First-principles data

According to rev-vdW-DF2, monoclinic Ge₈SSe₃Te₄ (Pm, no. 6) ([010] axis strained by +2.4%, remaining dimensions unchanged) has a ⟨d_NN⟩ of 2.625 Å, a shortest S–X distance (X in the first shell) of 2.412 Å and a longest S bond length in the first coordination shell of 2.585 Å.